formula  symmetry  method  result
IrSn  P6/mmm  r2SCAN meta-GGA  magnetic moment 0.00 μ_B/atom
HfNb₂Cu (1 1 0) surface  P4/nmm  r2SCAN meta-GGA  surface energy σ 2.03 J m-2